DFT results

| Crystal | System | Theory | Remark | Ru 3d5/2 core-level binding energy (CLBE, Fermi-level reference, aligned to one measured peak) [eV] | Ru 3d5/2 CLS relative to the substrate component [eV] |
|---|---|---|---|---|---|
| Ru(0001) with a quarter monolayer of atomic oxygen adsorbed at hcp hollows in a (2×2) arrangement | surface Ru atom (bonded to H and 9 Ru, and to C of the adsorbate; 1.2 Å below the adsorbate-free surface's top heavy atom) beside reacted AlHMe2 (split into CH4Al (on O and Ru) and CH3 (on Ru)), adsorbate coverage of 0.99 per nm² | PBEsol ΔSCF on r2SCAN+rVV10 geometries | its lab check passed, but had no case like this; other products may be lower | 279.68 | -0.32 |